Calculated properties

We ran PET-OMAD-S (machine-learned potential) on Zr6SiAs2 (P-62m) and found that its wavenumber of the lowest-lying optical phonon at the Brillouin zone centre (negative if imaginary) is 93.54 cm-1.
We ran PET-MAD-S 1.6 (machine-learned potential) on cubic Pd3Al (No. 225) (remark: without LO-TO splitting) and found that its top zone-centre optical mode is 222 cm-1.
We ran hybrid DFT (HSE06) on TlHBr2 (I4/mcm) and found that its conduction-band effective mass is 0.32 m₀.
We ran DFT-PBEsol on tetragonal CuY2PSe2 (No. 119) and found that its formation enthalpy is -1.0 eV/atom.
When monoclinic ordered ZrIrSi0.75Ge0.25 (No. 6) (uniaxial strain ε = -3% along [100]) is calculated with hybrid DFT (HSE06), the average DOS within approximately ±0.4 eV of the Fermi level is 0.429 states/eV per atom, the energy relative to the unstrained structure is 13.04 meV/atom and the uniaxial stress σ (positive in tension) is -8.534 GPa.
We ran PET-OMat-S (machine-learned potential) on tetragonal Ti2Fe2RhPtAl2 (No. 115) (remark: without LO-TO splitting) and found that its top zone-centre optical mode is 402 cm-1.
We ran DFT (r2SCAN) on orthorhombic Mg3STe2 (No. 44) and found that its formation enthalpy is -1.2 eV/atom.
We ran DFT (r2SCAN) on monoclinic PbSn5S6 (No. 12) and found that its formation enthalpy is -0.4 eV/atom.
We ran rVV10 on monoclinic HfV2SnS8 (No. 10) (spin-restricted) and found that its average DOS within approximately ±0.4 eV of the Fermi level is 0.696 states/eV per atom and its energy difference E − E_FM (reference initialized as FM) is 101.5 meV per V atom.
When orthorhombic TiTaCo2Al4 (No. 25) ((010)-plane biaxial strain: +0.75%) is calculated with DFT-PBEsol, the volume per atom is 14 A^3/atom.
When Y3Cu3AlIn2 (Amm2) (Amm2 order with 67% unlike pairs) is calculated with DFT (r2SCAN), the a-axis lattice constant is 3.916 angstrom, the b lattice parameter is 12.80 angstrom, the unit-cell parameter c is 7.292 angstrom, the density is 6.487 g/cm³ and the mean nearest-neighbour (NN) spacing is 2.762 angstrom.
When tetragonal Zr8In4GaSn3 (No. 139) is calculated with DFT-PBEsol, the volume per atom is 21 A^3/atom.
When tetragonal FePtCu2 (No. 119) is calculated with HSEsol, the net magnetic moment μ is 0.9 μB per atom.
When Na2MnSiSe4 (P-4) is calculated with DFT-PBEsol, the net magnetic moment μ is 0.0 μB per atom.
We ran PBEsol+DMFT on cubic ZnRhTe (No. 216) and found that its largest persistent d-electron local moment in the paramagnet is 0.050 μB, its maximum instantaneous local moment of a d shell is 1.064 μB and its quasiparticle mass enhancement factor m*/m_b is 1.078.
We ran rev-vdW-DF2 on Sb8Te3 (R-3m) and found that its formation enthalpy is -0.1 eV/atom.